{"formula": "w-aluminum nitride", "case": "complex formed by substitutional yttrium on the aluminum site and substitutional beryllium on the aluminum site, charge state -1", "xc": "r²SCAN", "Bader charge on a single N atom at 3.5 Å from the defect centre [e]": -2.31, "Al Bader charge averaged over 2 atoms located 4.0 Å from the center of the defect [e]": 2.40, "Al Bader charge averaged over 2 atoms located 4.3 Å from the center of the defect [e]": 2.40}
{"formula": "hexagonal gallium nitride", "case": "nickel at an interstitial site, charge 0, atom: N with 1 Ni at 1.87 Å and 3 Ga at 1.88 to 1.96 Å, 1.9 Å from the defect", "xc": "r²SCAN", "N Bader charge q (ground state) [e]": -1.53, "change in N Bader charge relative to the perfect crystal [e]": 0.08}